Simulation summary

Q: What does r2SCAN+rVV10 give for CsIClF [No. 160]?
A: The occupation n_5p per Cs atom is 6.0, the cesium 5p band centre (filled states only, valence band top at zero) is -7.05 eV, the occupation n_5p per I atom is 4.5, the iodine 5p band centre (filled states only, valence band top at zero) is -1.62 eV, the occupation n_3p per Cl atom is 5.5 and the chlorine 3p band centre (filled states only, valence band top at zero) is -2.30 eV.

Q: What does r2SCAN+rVV10 give for CaYAgTe2Se [No. 63]?
A: The occupation n_4d per Ag atom is 9.8, the silver 4d band centre (filled states only, valence band top at zero) is -4.49 eV, the occupation n_4d per Y atom is 1.9, the occupation n_5s per Te atom is 1.8, the tellurium 5s band centre (filled states only, valence band top at zero) is -10.88 eV and the occupation n_5p per Te atom is 4.9.